Calculated properties

triclinic NaLiMnIBr$_3$ (P1) was studied in DFT (r2SCAN), where its enthalpy of formation equals -1.52 eV per atom.